First-principles data

Q: What does PET-MAD give for a (21-31)-oriented Sr2Pt7In12 surface (space group P-6)?
A: The MLIP molecular adsorption energy of CH4 (MLIP-relaxed structures) is -0.32 eV.

Task: estimate the HSEsol result for Cu3TaSe2S2 (space group Cmm2).
Answer: cell volume per atom 21.5 A^3/atom

Q: What does a learned potential, harmonic, on a structure that the potential relaxed and DFT didn't give for Be31FeO32 (space group Fmm2)?
A: The lowest Γ-point optical phonon frequency from a machine-learned potential (negative if imaginary) is 121 cm-1, the highest Γ-point phonon frequency without LO-TO splitting (machine-learning potential) is 1054 cm-1, the phonon ω_min over cell-doubling q (ML potential, < 0 if imaginary) is 105 cm-1, the largest imaginary phonon frequency from a machine-learning potential (given as negative, 0 if none) is 0 cm-1, the highest phonon frequency from a machine-learned interatomic potential is 1141 cm-1 and the mean phonon frequency ⟨ω⟩ (MLIP) is 619 cm-1.

Task: estimate the r2SCAN, against HSE06's band edges result for Ca on Zr's site in Zr3TiO8 (space group I-42m).
Answer: acceptor transition level relative to the valence band maximum 1.02 eV, energy separation between the deepest defect level and the nearest band edge 1.02 eV, defect-related photoluminescence (PL) peak energy 2.99 eV and classical barrier for nonradiative carrier capture 1.56 eV

Task: estimate the r2SCAN result for the (001) surface of Cu16Cd8Si7CSe24S8 (space group Cm).
Answer: surface energy σ 0.43 J/m²

Task: estimate the r2SCAN result for HfZr2N4 (space group Cmcm).
Answer: modulus of rigidity 119 GPa and Young's modulus E 305 GPa

Task: estimate the r2SCAN+rVV10 result for GeS2F12 (space group Pnnm).
Answer: incompressibility 17 GPa

Q: What does r2SCAN give for La3Au7Ge4 (space group C2/m)?
A: The enthalpy of formation is -0.66 eV/atom.

Task: estimate the r2SCAN result for Cr3N (space group C222_1).
Answer: enthalpy of formation -0.27 eV/atom

Q: What does r2SCAN+rVV10 give for Pd3Se4 (space group R-3m)?
A: The net magnetic moment μ is 0.00 Bohr magnetons per atom.

Q: What does r2SCAN+rVV10 give for a (20-1)-oriented Bi3TeS6 surface (space group P2_1/m)?
A: The work function is 5.38 eV.

Q: What does r2SCAN, against HSE06's band edges give for O vacancy in Rb3KO2 (space group C2/m)?
A: The oxygen-vacancy donor ionization energy (E_C − E_D) is 0.60 eV and the energy separation between the deepest defect level and the nearest band edge is 0.60 eV.

Q: What does r2SCAN give for CrCuAl (space group P4/nmm)?
A: The enthalpy of formation is -0.14 eV/atom.

Q: What does DD-RSH-CAM with spin-orbit coupling give for SrCd2As2 (space group P-3m1)?
A: The calculated energy by which the lowest direct gap exceeds the band gap with the DD-RSH-CAM functional is 0.00 eV.

Task: estimate the r2SCAN result for Ta2Mn3Ge (space group P6_3/mmc).
Answer: enthalpy of formation -0.22 eV/atom

Q: What does r2SCAN+rVV10 give for a (11-20)-oriented Pd3Te8 surface (space group R-3)?
A: The surface energy σ is 0.54 J/m².

Q: What does r2SCAN give for Ni5Al6 (space group P-3m1)?
A: The signed spin polarisation of the current (majority +, minority −) is 0.00 %, the minimum plasma frequency over all directions is 4.36 eV, the ħω_p (largest principal component) is 5.64 eV, the resistivity scaling figure of merit ρ_0 × λ is 10.9 10⁻¹⁶ Ω m², the resistivity–mean free path product along the most favorable axis is 9.8 10⁻¹⁶ Ω m² and the ρλ figure of merit along the least favorable axis is 13.8 10⁻¹⁶ Ω m².

Q: What does r2SCAN+rVV10 give for Ta2PdS6 (space group C2/m)?
A: The net magnetic moment μ is 0.00 Bohr magnetons per atom.

Q: What does derived from HSE06, and from the study of self-trapping (r2SCAN+rVV10, with the carrier's self-interaction removed), with any spin-orbit correction give for SrCa2F6 (space group I4/mmm)?
A: The calculated bandgap with any SOC correction, minus the depth of the hole polaron level is 4.73 eV.

Task: estimate the r2SCAN result for the (10-11) surface of NbGe2 (space group P6222).
Answer: surface energy σ 1.47 J/m²

Q: What does r2SCAN+rVV10 give for antiperovskite K3OBr?
A: The enthalpy of formation is -1.52 eV/atom.

Task: estimate the r2SCAN+rVV10 result for KTaO3 (space group Pm-3m).
Answer: density 7.05 g/cm³, energy above the lowest-energy combination of other phases -95 meV per atom and cohesive energy 6.55 eV/atom
Experiment gives it a density of 7.022 g/cm³ (cubic perovskite, calculated from crystal structure).

Q: What does r2SCAN+rVV10 give for BiInO2 (space group R-3m)?
A: The cell volume per atom is 16.6 A^3/atom.

Task: estimate the r2SCAN result for a (10-11)-oriented BaCa2O3 surface (space group P-3m1).
Answer: surface energy σ 0.64 J/m²